Calculated properties

compound & symmetry & case & method & quadrupole coupling eQVzz/h of ¹⁴N [MHz] & net spin on the atom (in its Voronoi cell) [electrons] \\
\hline
h-BN & P63/mmc & Be on B's site, at the measured lattice, charge 0, spin 1/2, about C2v symmetry, nucleus: N with 2 B at 1.44 Å and 1 Be at 1.58 Å, with the most spin & r²SCAN on HSE06 geometries & 3.59 & 0.332 \\
wurtzite aluminum nitride & P6$_3$mc & germanium–nitrogen complex (Ge$_\text{Al}$–N$_\text{i}$), charge +1, spin 1/2, about Cs symmetry, nucleus: N with 1 Ge at 1.84 Å and 3 Al at 1.89 to 1.94 Å, 2.82 Å from the atom with the most spin, mean of 2 alike & r²SCAN on HSE06 geometries & 1.99 & 0.016 \\
β-silicon nitride & P6$_3$/m & hafnium–silicon complex (Hf$_\text{Si}$–Si$_\text{N}$), charge 0, spin 1/2, on the N site with 3 Si at a mean 1.74 Å, about C1 symmetry, nucleus: N with 4 Si at 1.80 to 2.03 Å, 2.03 Å from the atom with the most spin & r²SCAN on HSE06 geometries & -1.23 & 0.040 \\
wurtzite gallium nitride & - & beryllium–fluorine complex (Be$_\text{Ga}$–F$_\text{i}$), charge -1, spin 1/2, about Cs symmetry, nucleus: N with 3 Ga at 1.87 to 1.92 Å and 1 F at 2.05 Å, with the most spin & r²SCAN on HSE06 geometries & 3.48 & 0.749 \\